First-principles data

At the PET-MAD-S 1.6 (machine-learned potential) level, a (11-20)-oriented trigonal MgCdZn2S4 surface (space group P3m1, No. 156) (7.9 Å thick layer) shows a surface energy of 0.5 J/m².
At the DFT (PBEsol) level, the (100) surface of MgSiO3 (space group C2/m) (5.2 Å film) shows a surface energy of 1.1 J/m².
At the MACE-MPA-0+D3(BJ) (machine-learned potential) level, the (001) surface of rock-salt KCl (space group Fm-3m) (12.5 Å film) shows a surface energy of 0.2 J/m². Experimentally, it has a surface energy of 0.11 J/m² ((001) face, extrapolated to 0 K, cleavage or contact angle).
According to PET-OMAD-S (machine-learned potential), a (100)-oriented tetragonal indium bismuthide surface (space group P4/nmm, No. 129) (12.4 Å thick layer) has a surface energy of 0.4 J/m².
At the PW91 level, the (101) surface of Pb4SiGe (space group P4/mmm) (4.1 Å film) (remark: doubtful: it includes the strain energy of another functional's geometry) shows a surface energy of 0.4 J/m².
According to EAM (force field), the (110) surface of V (space group Im-3m) (12.6 Å film) has a surface energy of 2.1 J/m². Measurements on V (bcc, Im-3m) find a mean surface energy of 2.5 J/m².
According to rev-vdW-DF2, a (110)-oriented orthorhombic IrCuAl2 surface (space group Cmme, No. 67) (10.8 Å thick layer) (remark: doubtful: it includes the strain energy of another functional's geometry) has a surface energy of 1.8 J/m².
At the rigid-ion Morse (force field) level, the (100) surface of Sr2ZrTiO6 (space group I4/m) (8.4 Å film) shows a surface energy of 1.7 J/m².
At the WC level, a (001)-oriented tetragonal AgAl surface (space group I41/amd, No. 141) (12.5 Å thick layer) (remark: doubtful: it includes the strain energy of another functional's geometry) shows a surface energy of 1.2 J/m².
According to DFT (PBEsol), a (11-20)-oriented hcp rhenium surface (5.5 Å thick layer) (remark: doubtful: it includes the strain energy of another functional's geometry) has a surface energy of 3.9 J/m².
According to MACE-MPA-0 (machine-learned potential), the (001) surface of NaO3Br (space group P213) (13.3 Å film) has a surface energy of 0.2 J/m².
According to vdW-DF-cx, a (110)-oriented cubic hafnium silicate surface (space group F-43m, No. 216) (8.7 Å thick layer) (remark: doubtful: it includes the strain energy of another functional's geometry) has a surface energy of 1.6 J/m².
According to optB88-vdW, the (11-20) surface of GaBSb2 (space group P3m1) (7.9 Å film) (remark: doubtful: it includes the strain energy of another functional's geometry) has a surface energy of 0.4 J/m².
According to DFT (PBEsol), a (001)-oriented cubic yttrium nitride surface (space group Fm-3m, No. 225) (9.6 Å thick layer) (remark: doubtful: it includes the strain energy of another functional's geometry) has a surface energy of 1.1 J/m².
At the PW91 level, a (110)-oriented rutile titanium dioxide surface (space group P42/mnm, No. 136) (9.7 Å thick layer) (remark: doubtful: it includes the strain energy of another functional's geometry) shows a surface energy of 0.7 J/m². When TiO2 (rutile, P42/mnm) is measured, the mean surface energy is 2.2 J/m² (calorimetry).
According to r2SCAN meta-GGA, the (0001) surface of InCu3O2 (space group R-3m) (16.2 Å film) has a surface energy of 0.2 J/m².
According to MACE-MPA-0 (machine-learned potential), a (001)-oriented tetragonal PdNiGe surface (space group P4/nmm, No. 129) (12.6 Å thick layer) has a surface energy of 1.2 J/m².
At the DFT (PBEsol) level, a (001)-oriented tetragonal zirconium monosulfide surface (space group P4/nmm, No. 129) (5.4 Å thick layer) (remark: doubtful: it includes the strain energy of another functional's geometry) shows a surface energy of 0.5 J/m².
At the MACE-MPA-0 (machine-learned potential) level, a (0001)-oriented hexagonal Mn3Ir surface (space group P63/mmc, No. 194) (4.0 Å thick layer) shows a surface energy of 2.1 J/m².
According to PBEsol+D3, a (0001)-oriented α-quartz silica surface (space group P3221, No. 154) (7.3 Å thick layer) (remark: doubtful: it includes the strain energy of another functional's geometry) has a surface energy of 2.5 J/m². When SiO2 (quartz, P3121) is measured, the mean surface energy is 0.78 J/m² (powder).
According to PBE+D3(BJ), a (11-20)-oriented rhombohedral GaAl3O6 surface (space group R-3, No. 148) (4.8 Å thick layer) (remark: doubtful: it includes the strain energy of another functional's geometry) has a surface energy of 1.9 J/m².
At the PET-MAD-S 1.6 (machine-learned potential) level, a (110)-oriented orthorhombic TiNbSi4 surface (space group F222, No. 22) (4.2 Å thick layer) shows a surface energy of 2.0 J/m².
According to SevenNet-l3i5 (machine-learned potential), the (11-20) surface of Mn2IrCoGe2 (space group P-6m2) (8.3 Å film) has a surface energy of 1.5 J/m².
According to PW91, a (10-10)-oriented hexagonal CdZnS2 surface (space group P63mc, No. 186) (6.9 Å thick layer) (remark: doubtful: it includes the strain energy of another functional's geometry) has a surface energy of 0.5 J/m².
At the revPBE level, the (110) surface of B2 ScCu (space group Pm-3m) (13.8 Å film) (remark: doubtful: it includes the strain energy of another functional's geometry) shows a surface energy of 1.2 J/m².
At the PET-OMAD-S (machine-learned potential) level, the (001) surface of Hf2NbN3 (space group Cmcm) (4.5 Å film) shows a surface energy of 1.2 J/m².
According to DFT (PBEsol), a (010)-oriented orthorhombic Ta2NbWMo2 surface (space group Cmm2, No. 35) (6.9 Å thick layer) has a surface energy of 2.9 J/m².
At the DFT-LDA level, a (100)-oriented orthorhombic Al3P2As surface (space group Imm2, No. 44) (3.9 Å thick layer) shows a surface energy of 0.8 J/m².
According to PET-MAD-S 1.6 (machine-learned potential), a (10-10)-oriented hexagonal Na2ThF6 surface (space group P-62m, No. 189) (5.2 Å thick layer) has a surface energy of 0.4 J/m².
According to PET-OMat-S (machine-learned potential), a (001)-oriented rocksalt aluminum nitride surface (8.1 Å thick layer) has a surface energy of 1.3 J/m².
At the optB86b-vdW level, a (010)-oriented orthorhombic MoWSi4 surface (space group Cmmm, No. 65) (11.7 Å thick layer) (remark: doubtful: it includes the strain energy of another functional's geometry) shows a surface energy of 2.7 J/m².
According to PET-OMat-S (machine-learned potential), a (11-20)-oriented trigonal Al2NP surface (space group P3m1, No. 156) (5.2 Å thick layer) has a surface energy of 0.7 J/m².